1. CHC adsorbed on Rh(111) already carrying 7.9 O adatoms per square nanometre, slab area 1.01 × 10⁻¹⁴ cm² per cell: optB88-vdW//rev-vdW-DF2 (remark: the same calculation in rev-vdW-DF2 missed its lab check on clean surfaces; the layer rearranges into a higher form than its reference, and a lower one may exist; the search may have missed a lower arrangement of the layer) formation energy relative to CH4(g) and H2(g) 3.90 eV, change in adsorption energy relative to the clean surface (positive = weaker binding) 1.33 eV
2. monoclinic HfO2 (P21/c), Pd on Hf's site, in its lowest form at each charge: hybrid DFT (HSE06) (remark: not checked against measurements) min eig(Pij), elastic dipole tensor, q = -2, EF − E_VBM = 0 (positive for expansion) 0.0 eV, intermediate principal double-force moment of the defect (elastic dipole, positive = expansive), charge -2, Fermi level at the top of the valence band 8.9 eV, largest principal value of the elastic dipole tensor in charge state -2 with the Fermi level at the VBM (positive for lattice expansion) 14.0 eV
3. B at the Σ5 (310)/[001] symmetric tilt GB in body-centred cubic Mo, solute coverage of one atom per 0.78 nm²: DFT (r2SCAN) (remark: only its sign was checked against measurements) Rice-Wang ΔW_sep per solute, most favorable free-surface site on either side of the fracture (< 0 embrittling) 0.40 eV, Δ(2γ_int), solute at its most stable site on either fracture surface 0.08 J/m²
4. an isolated pair of neutral Ca and Nb atoms, lowest electronic state found, positive if the Nb end is positive: scalar-relativistic r²SCAN electric dipole moment at an internuclear distance of 0.25 Å 2.60 D, electric dipole moment at an internuclear distance of 0.3 Å 1.13 D, electric dipole moment at an internuclear distance of 0.35 Å 1.92 D, electric dipole moment at an internuclear distance of 0.4 Å -2.05 D, electric dipole moment at an internuclear distance of 0.45 Å -2.76 D, electric dipole moment at an internuclear distance of 0.5 Å 1.22 D
5. amorphous InGaZnO4 with a surface OH concentration of 6.9 per nm², reaction O-Mg(C5H5)* + H2O → O-Mg(OH)* + CpH (co-reactant's ligand exchange; following O-H* + MgCp2 → O-Mg(C5H5)* + CpH; the grafted Mg is bonded to one O and one OH of the surface), slab model with a 1.16 nm² lateral cell: rev-vdW-DF2//r²SCAN+rVV10 (remark: not checked against measurements; one patch of a glass that a learned potential made) pre-reaction adsorption energy, negative when bound -0.88 eV, overall reaction energy, from separated reactants to separated products 0.15 eV, E(separated products, best site found) − E(separated reactants) -0.33 eV, energy change from separated reactants to products still adsorbed on the surface -0.55 eV, desorption energy of the gaseous product 0.71 eV
6. Al(CH2CHCH2)(C2H5)(ads) → Al(CH2CHCH2)(ads) + C2H5(ads) on mixed-terminated (Al/Rh) RhAl(110): harmonic transition-state theory on optB88-vdW//rev-vdW-DF2 (remark: the same calculation in rev-vdW-DF2 missed its lab check on barriers; a bond is so stretched that an adsorbate may be little more than its pieces; the path may not begin at the reactant's pose) log10 of the forward rate constant in s⁻¹ at 200 °C 5.2, log10 of the forward rate constant in s⁻¹ at 300 °C 6.7, log10 of the forward rate constant in s⁻¹ at 400 °C 7.7
7. dissociative electron capture by gaseous VH2 to give VH⁻ and atomic hydrogen: r²SCAN-D4//ωB97X-D3(BJ) (remark: not checked against measurements) thermochemical threshold Eth(0 K) 1.96 eV
8. amorphous In-Ga-Zn oxide (In:Ga:Zn = 1:1:4), O atom (bonded to 2 In and 2 Zn; 3.58 Å from the defect) at interstitial H (charge -1; as a hydroxyl; nearest metals Ga at 2.4 Å, Zn at 2.5 Å, Zn at 2.6 Å, Ga at 2.8 Å and Ga at 3.0 Å): LAK on r²SCAN geometries (remark: such values missed their lab check; a learned potential made the glass; it may ionize in a larger cell; metals trap two of the electrons, and in HSE06 such forms are almost never as stable as charge +1) ¹⁷O NMR quadrupolar coupling parameter C_Q -2.59 MHz
9. OH-terminated amorphous SiO2 (4.1 OH nm⁻²), reaction [C4H10O3P]* + Ru(tmm)(CO)3 → [C4H10O3P]Ru(tmm)(CO)2* + CO (Ru(tmm)(CO)3 = tricarbonyl(trimethylenemethane)ruthenium) at a full inhibitor layer of butylphosphonic acid (bound by BuPO3H2 + OH* → PC4H10O3* + H2O; 3.4 per nm²), less one molecule per cell,, 1.45 nm² periodic slab, gas held at 10 Pa: transition-state theory on optB88-vdW//r²SCAN+rVV10 (remark: not checked against measurements; one patch of a glass that a learned potential made; the slab has a lower form; with estimated vibrations) Ea,des of the gaseous product at 250 °C (Arrhenius) 0.30 eV, 250 °C desorption rate constant of the gaseous product, as log10(k/s⁻¹) 12.3
10. electron-induced loss of a singly charged hydrogen cation from gas-phase SnH2(OH)2 leaving neutral SnH(OH)2 and 2 free electrons: r²SCAN-D4//ωB97X-D3(BJ) (remark: not checked against measurements) thermochemical threshold Eth(0 K) 16.51 eV
11. solid Cu(C7H10)(C5F7O2) (C7H10 has SMILES C=C(C)C#CCC, C5F7O2 has SMILES O=C(C(F)=C([O-])C(F)(F)F)C(F)(F)F), molecular crystal, space group P21/c, 4 formula units per primitive cell: rev-vdW-DF2 (remark: this method missed its lab check on differences between like compounds; probably too high, as the crystal has no thermal expansion or disorder) entropy of sublimation at 298 K and 1 bar 249 J/(mol K)
12. t-Hf0.5Zr0.5O2:Nd (P42/nmc) with 18.8% Nd on the cation sublattice and 4.69% charge-compensating V_O on the O sublattice, fully relaxed Hf13Zr13Nd6O61 supercell, one special quasi-random structure: r²SCAN+rVV10 (remark: not checked against measurements; the tetragonal cell is distorted, and is tetragonal only on average; the cell is held, and may deform if free; nearer to cubic than to tetragonal) orientationally averaged ε∞ 4.78
13. clean W(110), C atom (in C6H5CoO; bonded to O and Co, and to 3 W of the surface) of the adsorbed product of the step CoCp(CO)2 → Co(C5H5)(CO)* + CO*, surface concentration Γ = 0.88 nm⁻²: PBEsol ΔSCF on r²SCAN+rVV10 geometries (remark: its lab check passed, but had no case like this; the product may have lower forms) Fermi-referenced C 1s XPS binding energy calibrated to a single measured peak 284.73 eV
14. Sc-doped rutile TiO2 with 2 Sc replacing Ti and 1 O vacancy per 16 formula units, lowest-energy config. found, stress σ = 0, s.g. P1: r²SCAN+rVV10 (remark: not checked against measurements; the rutile cell can't hold a distortion that may lower it) effective coordination number (ECoN) of Sc 6, max. Sc displacement from ideal site 0.15 Å, max. O displacement from ideal site 0.22 Å
15. gas-phase dissociative ionization e⁻ + Rh(acac)(chd) → Rh(chd) + acac⁺ (rearranged) + 2 e⁻, acac: acetylacetonato, chd: 1,3-cyclohexadiene: ωB97M-V//ωB97X-D3(BJ) (remark: not checked against measurements) thermochemical threshold Eth(0 K) 12.69 eV
16. gas-phase dissociative electron attachment e⁻ + Ir(NMe2)3 → Ir(NMe2)2 + NMe2⁻: r²SCAN-D4//ωB97X-D3(BJ) (remark: not checked against measurements) thermochemical threshold Eth(0 K) 2.50 eV